First-principles data

Ba2MgNpS5 in Cmc21 | r²SCAN+rVV10 | electron effective mass 9.60 electron masses
ScTi2Co2 in I4/mmm | r2SCAN meta-GGA | mean interband ε2 from 800 to 2500 nm 30
Sc6SnGe2Te3 in C2/m | r2SCAN meta-GGA | elastic constant (C11) 142 GPa | elastic constant (C12) 28.7 GPa | elastic constant (C13) 31.6 GPa | elastic constant (C22) 119 GPa | elastic constant (C23) 58.3 GPa | elastic constant (C33) 116 GPa
HfNiRuGa in F-43m | r2SCAN meta-GGA | mean Bader basin volume (Hf) 12.4 Å³ | mean Bader basin volume (Ni) 13.7 Å³ | mean Bader basin volume (Ru) 18.8 Å³ | mean Bader basin volume (Ga) 13.3 Å³
Sr2ScGaSe5 in Cmc21 | HSE06 hybrid DFT | computed least direct gap 2.23 eV | computed band gap with spin-orbit coupling 2.10 eV | computed least direct gap with spin-orbit coupling 2.10 eV
lithium niobate-type magnesium titanium trioxide | r²SCAN shifted to the HSE06 gap | onset of direct absorption at 1 per μm 5.32 eV | computed onset above band gap 0.20 eV | onset of direct absorption at 10 per μm 5.34 eV | direct absorption at 589 nm 0.00 per μm | efficiency of an ideal solar cell 0.5 μm thick by direct absorption 0.0 %
Zr2PbC MAX phase | r2SCAN meta-GGA | wavelength (dip in reflectance) 700 nm | reflectance (dip in reflectance) 48 %
CaRh2Si2 in I4/mmm | r2SCAN meta-GGA | volume 16.6 Å³ per atom
ordered CeTe0.5Se1.5 in Pma2 | r²SCAN+rVV10 | mean Bader basin volume (Ce) 20.7 Å³ | mean Bader basin volume (Te) 29.1 Å³ | mean Bader basin volume (Se) 29.6 Å³
Ba3MnRu2O9 in P-3m1 | r²SCAN+U | mean Bader charge (Ba) 1.60 e | mean Bader charge (Mn) 1.62 e | mean Bader charge (Ru) 2.06 e | mean Bader charge (O) -1.17 e
Fe5Pt6Ge in Immm | r2SCAN meta-GGA | magnetic moment 1.48 μB per atom
UTiO5 in C2/c | r2SCAN meta-GGA | formation energy -3.29 eV per atom
C10H8BCl2N2 in P-1 | r2SCAN meta-GGA | r2SCAN gap without the coupling 0.13 eV
Sc3GeC in Pm-3m | r2SCAN meta-GGA | interband ε2 (0.5 eV) 0.00 | interband ε2 (0.75 eV) 0.65 | interband ε2 (1 eV) 5.0 | interband ε2 (1.25 eV) 19 | interband ε2 (1.5 eV) 22 | interband ε2 (2 eV) 15
CrMnP in P-62m | r2SCAN meta-GGA | permittivity at 633 nm (ε1) 3.8 | permittivity at 633 nm (ε2) 20
Nb14SnSb in Cmmm, 121Sb Mössbauer spectrum | r2SCAN meta-GGA | isomer shift against InSb (Sb) 2.60 mm/s | quadrupole coupling (Sb) 1.14 mm/s | field gradient Vzz (Sb) 2.61 ×10²¹ V/m² | field gradient's asymmetry (Sb) 0.99